r2SCAN+rVV10 predicts that the ligand transfer Cl* + Hacac → acac* + HCl, which hands acac to a top Pd atom (originally bonded to 4 Cl) on α-PdCl2(110) surface (surface area of 1.55 nm² per cell) (remark: the saddle may be that of another motion) has a zero-point correction to the activation barrier (from the adsorbed state) of -0.14 eV and a zero-point correction to the transition-state energy (relative to the separated reactants) of -0.14 eV.

r2SCAN+rVV10 predicts that the reaction NH3(g) + C2H5* → NH2* + C2H6(g) (exchange with a surface group; the molecule's H atom bonds to the surface group's C atom, and the rest of the molecule stays on the surface) at a surface Ga atom on otherwise adsorbate-free GaN(10-10) surface (H on an adjacent N, 1.32 nm² surface cell) has a zero-point correction to the activation barrier (from the adsorbed state) of -0.15 eV, a zero-point correction to the transition-state energy (relative to the separated reactants) of -0.02 eV, a zero-point correction to the adsorption energy before reaction of 0.13 eV and a zero-point correction to the reaction energy (from the separated reactants to the separated products) of 0.06 eV.